[SCAN] Au2ScCaGe2 (P-3m1, trigonal) (remark: doubtful: it includes the strain energy of another functional's geometry): E_f = -0.9 eV atom⁻¹
[TM] CdSiS (P3m1, trigonal) (remark: doubtful: it includes the strain energy of another functional's geometry): E_f = 0.0 eV atom⁻¹
[mBEEF] AuAlB4 (P6/mmm, hexagonal): E_f = 0.2 eV atom⁻¹
[PBEsol] RuMn5 (Amm2, orthorhombic): E_f = 0.0 eV atom⁻¹
[PBEsol] VNaN2 (Fd-3m, cubic): E_f = -0.6 eV atom⁻¹
[SevenNet-l3i5 (machine-learned potential)] AlSnGaNi2 (P2_1/m, monoclinic): E_f = -0.4 eV atom⁻¹
[HSE06] Ba4Ir2AuZn (P-6m2) (remark: doubtful: it includes the strain energy of another functional's geometry): E_f = -0.3 eV atom⁻¹
[LDA] C10H6Te2 (P-1, triclinic) (remark: doubtful: it includes the strain energy of another functional's geometry): E_f = 0.3 eV atom⁻¹
[vdW-DF3-opt1] Ta3Nb4 (R3m) (remark: doubtful: it includes the strain energy of another functional's geometry): E_f = 0.0 eV atom⁻¹
[r²SCAN] TiTaMoCo (Imm2): E_f = -0.1 eV atom⁻¹
[PBEsol] SnHgAgLiS3Te (Cm, monoclinic): E_f = -0.4 eV atom⁻¹
[PET-OMAD-S (machine-learned potential)] Cs4HClBr2 (P2/m, monoclinic): E_f = -1.5 eV atom⁻¹
[RPA@r2SCAN] Sc2RuPt (Fm-3m): E_f = -1.0 eV atom⁻¹
[BEEF-vdW] Cu2YLaSi2 (P-3m1, trigonal): E_f = -0.6 eV atom⁻¹
[MS1] Al2In3As5 (R-3m, rhombohedral): E_f = -0.1 eV atom⁻¹
[r²SCAN] Ca4Mg2As2BiSb (Cm): E_f = -1.1 eV atom⁻¹
[LDA] Al6Co5Ag (Cmmm, orthorhombic) (remark: doubtful: it includes the strain energy of another functional's geometry): E_f = -0.5 eV atom⁻¹
[WC] C4H7I2NS2 (Cc, monoclinic) (remark: doubtful: it includes the strain energy of another functional's geometry): E_f = -0.2 eV atom⁻¹
[HSE06] GaTa8P3 (P422, tetragonal) (remark: doubtful: it includes the strain energy of another functional's geometry): E_f = -0.7 eV atom⁻¹
[TPSS] In2Si2O7 (C2/m, monoclinic): E_f = -2.3 eV atom⁻¹
[PET-OMat-S (machine-learned potential)] Ga2NP (Cm, monoclinic): E_f = -0.3 eV atom⁻¹
[PET-OMat-S+D3(BJ) (machine-learned potential)] MgCaRb2As2 (P-4m2, tetragonal): E_f = -0.8 eV atom⁻¹
[r²SCAN] GaZnNi4Hf2 (P-3m1, trigonal): E_f = -0.5 eV atom⁻¹
[LDA] AlB3N3As (P-6m2, hexagonal): E_f = 1.8 eV atom⁻¹